Computed values

Calculations on a Ga vacancy near the interface of SiO2 on the polar faces of Al0.25Ga0.75N (0.8 Å into the Al0.25Ga0.75N from interface 1, the metal face, (0001), of Al0.25Ga0.75N against SiO2, at a site bonded to 3 N + 1 O) with HISS (remark: one site in one model; a metastable level in HSE06; includes a wider rearrangement of the stack; not converged with the cell's size; the same calculation in HSE06 missed its lab check) yield a 0/-1 CTL relative to the Al0.25Ga0.75N VBM of 2.66 eV and a -1/-2 CTL relative to the Al0.25Ga0.75N VBM of 2.44 eV. Calculations on interstitial hydrogen close to the interface between Al2O3 and Al0.25Ga0.75N(0001) (5.0 Å into the Al0.25Ga0.75N from interface 2, the N face, (000-1), of Al0.25Ga0.75N against Al2O3, bonded to 1 N at charge +1, bonded to 2 Al + 1 Ga at charge -1) with HSE06 hybrid DFT (remark: one site in one model; a metastable level; this method missed its lab check) yield a 0/-1 CTL relative to the Al0.25Ga0.75N VBM of 1.91 eV, a (0/-1) charge transition level below the CBM of Al0.25Ga0.75N of 1.80 eV, an E_t − E_v (0/-1), a-Al2O3 of 2.95 eV and an E_CBM(a-Al2O3) − ε(0/-1) of 2.48 eV.